{"formula": "pyrite-type FeTe2", "sg": "Pa-3", "case": "(001) surface plane, 15.4 Å thick film", "xc": "HISS", "computed lowest direct band-gap energy E_dir [eV]": 1.796}
{"formula": "Sc4NiIn3", "sg": "P4/mmm", "case": "Sn substituting for In (site 1 of 2), 1 in 12", "xc": "r²SCAN", "a [Å]": 3.198, "cell parameter along the c axis [Å]": 16.17, "mean dopant-site bond length (CN = 12) [Å]": 3.169, "volumetric strain based on volume per atom [%]": 0.031}
{"formula": "Al5P3Sb2", "sg": "Imm2", "xc": "r²SCAN", "a [Å]": 4.063, "lattice constant b [Å]": 20.31, "cell parameter along the c axis [Å]": 5.753}
{"formula": "MnHf2B2", "sg": "P4/mbm", "case": "Mo on the Mn site (Mo_Mn), 1 out of 6", "xc": "r²SCAN", "N(E) within ~0.4 eV of E_F [states/eV per atom]": 0.388}
{"formula": "Zn2Cd4Se5Te", "sg": "P3m1", "case": "neutral Cd antisite on the Zn site (Cd_Zn) (next to 4 Se), 36-atom supercell, elemental reference states", "xc": "r²SCAN", "E_form [eV]": -0.09}
{"formula": "VTiSrO5", "sg": "C2/c", "xc": "r²SCAN", "N(E) within ~0.4 eV of E_F [states/eV per atom]": 0.214, "spin polarization near E_F [%]": 88.53}
{"formula": "FeHf4Si", "sg": "P4/mcc", "xc": "r²SCAN", "a [Å]": 6.368, "cell parameter along the c axis [Å]": 5.487, "density [g cm⁻³]": 11.91, "mean nearest-neighbour (NN) spacing [Å]": 2.659, "minimum interatomic distance [Å]": 2.642}
{"formula": "Bi2Ir", "sg": "C2/m", "case": "(001) surface plane, 11.7 Å thick film", "xc": "HSE", "N(E) within ~0.2 eV of E_F [states/eV per atom]": 0.392}
{"formula": "TlHfS2F", "sg": "P21/m", "case": "neutral S vacancy (2-fold site), 30-atom cell, from the pure elements", "xc": "PET-OMat-S (machine-learned potential)", "E_form [eV]": 3.58}
{"formula": "Hf4CN3", "sg": "P4/mmm", "case": "(110) surface, 11.3 Å film", "xc": "r²SCAN+D3(BJ)+SOC", "remark": "doubtful: it includes the strain energy of another functional's geometry", "surface energy per unit area [J/m²]": 2.08}
{"formula": "RuPdF6", "sg": "R-3", "case": "(10-10) surface plane, 5.8 Å thick film", "xc": "GGA-PBEsol", "remark": "doubtful: the gap is so narrow that the bands may be crossed or inverted", "computed band-gap energy [eV]": 0.05}
{"formula": "TiCu2AgS4", "sg": "I-42m", "case": "Cl on the S site (Cl_S), 1 out of 16", "xc": "optPBE-vdW", "N(E) within ~0.4 eV of E_F [states/eV per atom]": 0.602}
{"formula": "Te4O9", "sg": "R-3", "xc": "HSE", "computed largest spacing between adjacent energy levels near the Fermi level [eV]": 3.232, "computed gap between the highest occupied and lowest unoccupied levels [eV]": 3.232}
{"formula": "LaSeO3F", "sg": "P-1", "case": "(100) surface plane, 9.2 Å thick film", "xc": "GGA-PBEsol", "surface energy per unit area [J/m²]": 0.35}
{"formula": "Hf4AlGe7", "sg": "C2", "case": "neutral Hf vacancy (next to 2 Al and 8 Ge), 48-atom cell, from the pure elements", "xc": "r²SCAN", "E_form [eV]": 2.73}
{"formula": "InTa3", "sg": "Pm-3n", "case": "Ag on the In site (Ag_In), 1 out of 8", "xc": "r²SCAN+SOC", "N(E) within ~0.4 eV of E_F [states/eV per atom]": 1.147}
{"formula": "Au7CuSn8", "sg": "P-3m1", "case": "neutral Au vacancy (site 2 of 4), 48-atom cell, from the pure elements", "xc": "MACE-MPA-0 (machine-learned potential)", "E_form [eV]": 0.83}
{"formula": "CsCl-type CoSi", "case": "Mo on the Co site (Mo_Co), 1 out of 16", "xc": "PET-OMat-S (machine-learned potential)", "substitutional energy [eV]": 0.62}
{"formula": "Cu4Co3", "sg": "R3m", "xc": "MEAM (force field)", "remark": "without LO-TO splitting", "highest-frequency Γ mode without LO–TO splitting [cm^-1]": 257}
{"formula": "Sn2Au3Sr", "sg": "C2/m", "case": "(110) surface plane, 9.2 Å thick film", "xc": "r²SCAN", "surface energy per unit area [J/m²]": 0.62}
{"formula": "braggite Pt3PdS4", "case": "neutral S vacancy (V_S), 32-atom supercell, elemental reference states", "xc": "r²SCAN+SOC", "E_form [eV]": 3.82}
{"formula": "Ru6MoCr", "sg": "P-6m2", "xc": "SevenNet-l3i5 (machine-learned potential)", "E_f [eV atom⁻¹]": -0.03}
{"formula": "Ga3VHf4", "sg": "I4/mcm", "xc": "SevenNet-0 (machine-learned potential)", "modulus of rigidity (Hill average) [GPa]": 18.62, "polycrystalline Young's modulus (Hill) [GPa]": 53.20, "elastic stiffness coefficient c11 [GPa]": 146.0, "elastic stiffness coefficient c12 [GPa]": 110.7, "elastic stiffness coefficient c13 [GPa]": 112.8, "elastic stiffness coefficient c33 [GPa]": 149.7}
{"formula": "Zn2Co3FeTi6", "sg": "I4mm", "xc": "PET-OMat-S (machine-learned potential)", "elastic-constant Debye temperature T_D [K]": 379.5}